crystal & space group & system & functional & peak of the defect's emission [eV] & defect's classical barrier to capture [eV] \\
\hline
BaGa(BO3)F2 & P63/m & As on F's site & r²SCAN, against HSE06's band edges & 2.74 & 1.88 \\
B3 aluminum monophosphide & - & substitutional lithium impurity at the aluminum site & r²SCAN, against HSE06's band edges & 0.72 & 0.37 \\
Mg3V2O8 & Cmce & P on O's site & r²SCAN, against HSE06's band edges & 3.07 & 2.38 \\
Li5TaO5 & C2/m & C on O's site & r²SCAN, against HSE06's band edges & 1.68 & 0.60 \\